First-principles data

When cesium vanadium molybdenum oxide (CsV2MoO8) (P-1, #2) is calculated with r2SCAN+U, the mh* (7° from b) is 1.6 m_0 and the hole effective mass at 7° from the normal to the bc plane is 12 m_0. We ran r2SCAN+rVV10 on C8H11ClCuN2O3S (P-1, #2) and found that its hole mass 8° off the a-axis is 33 m_0. We ran r2SCAN+rVV10 on C5H7N3S (P21/c, #14) and found that its hole mass 5° off the a-axis is 4.7 m_0, its hole effective mass along b is 17 m_0 and its hole effective mass mh* at 5° from the (001) normal is 30 m_0. When radium strontium oxide (RaSr2O3) (P-3m1, #164) is calculated with r2SCAN, the valence-band hole effective mass within the ab plane is 3.1 m_0 and the hole effective mass along [001] is 2.9 m_0. When titanium vanadium oxide (Ti2V2O7) (C2/m, #12) is calculated with r2SCAN+U, the hole mass 8° off the a-axis is 4.6 m_0, the hole effective mass mh* at 8° from the (001) normal is 13 m_0 and the hole effective mass along b is 14 m_0. When K3OCl (Pnma) is calculated with r2SCAN+rVV10, the hole effective mass along b is 1.6 m_0, the hole eff. mass (a direction) is 3.5 m_0 and the hole effective mass along [001] is 3.8 m_0. When La2SiO4(CN2) (P-1, #2) is calculated with r2SCAN, the hole mass 4° off the a-axis is 0.64 m_0, the effective mass of holes at 6° to the ac-plane normal is 3.5 m_0 and the hole effective mass mh* at 6° from the (001) normal is 20 m_0. We ran r2SCAN on rubidium neptunium titanium oxide (Rb3NpTi2O8) (P-3m1, #164) and found that its valence-band hole effective mass within the ab plane is 1.9 m_0. When KPaTeO6 (P-31c, #163) is calculated with r2SCAN, the valence-band hole effective mass within the ab plane is 3.4 m_0 and the hole effective mass along [001] is 16 m_0. When lithium manganese ruthenium oxide (LiMnRuO6) (C2, #5) is calculated with r2SCAN, the hole effective mass along b is 3.0 m_0, the hole mass 19° off the c-axis is 4.3 m_0 and the hole effective mass at 19° from the normal to the bc plane is 8.6 m_0. When Si2C3H6Cl4 (P-1, #2) is calculated with r2SCAN+rVV10, the effective mass of holes at 22° to the ac-plane normal is 1.8 m_0, the m*h (14° off [101]) is 6.3 m_0 and the m*h (25° off [11−1]) is 23 m_0. When KZnScF6 (Imma) is calculated with r2SCAN, the hole eff. mass (a direction) is 1.3 m_0. We ran r2SCAN on Cu2MnGeTe2S2 (Fmm2, #42) and found that its hole eff. mass (a direction) is 0.23 m_0, its hole effective mass along b is 2.1 m_0 and its hole effective mass along [001] is 2.5 m_0. We ran r2SCAN on Li4DyEr3S8 (R-3m) and found that its valence-band hole effective mass within the ab plane is 2.1 m_0 and its hole effective mass along [001] is 0.45 m_0. When Cr(SeO3)2 (P21/c, #14) is calculated with r2SCAN+U, the hole effective mass mh* at 6° from the (001) normal is 2.8 m_0, the hole effective mass along b is 5.8 m_0 and the hole mass 6° off the a-axis is 5.9 m_0. We ran r2SCAN on AgIrF6 (I-4m2) and found that its valence-band hole effective mass within the ab plane is 3.3 m_0. When Zn2SnSiN4 (Pmn21, #31) is calculated with r2SCAN, the hole eff. mass (a direction) is 0.49 m_0, the hole effective mass along [001] is 3.0 m_0 and the hole effective mass along b is 8.3 m_0. When NaTlNpCl6 (P-31c) is calculated with r2SCAN+rVV10, the valence-band hole effective mass within the ab plane is 16 m_0 and the hole effective mass along [001] is 7.2 m_0. When Cd2P3Cl (C2/c) is calculated with r2SCAN, the hole mass 5° off the c-axis is 0.41 m_0, the hole effective mass along b is 0.75 m_0 and the hole effective mass at 5° from the normal to the bc plane is 0.78 m_0. When barium lutetium ruthenium oxide (Ba3LuRu2O9) (P63/mmc, #194) is calculated with r2SCAN, the valence-band hole effective mass within the ab plane is 3.3 m_0. We ran r2SCAN+rVV10 on SrHBr3 (Pna21, #33) and found that its hole effective mass along b is 3.3 m_0, its hole eff. mass (a direction) is 3.9 m_0 and its hole effective mass along [001] is 4.0 m_0. We ran r2SCAN+rVV10 on Ra3Sb2S8 (P-3m1, #164) and found that its valence-band hole effective mass within the ab plane is 0.76 m_0. When Nd2(HPO3)3·H2O (P21/c) is calculated with r2SCAN, the hole mass 8° off the a-axis is 18 m_0 and the hole effective mass along b is 20 m_0. We ran r2SCAN on calcium tin nitride (CaSnN2) (Pna21, #33) and found that its hole effective mass along [001] is 0.72 m_0, its hole effective mass along b is 5.0 m_0 and its hole eff. mass (a direction) is 9.2 m_0.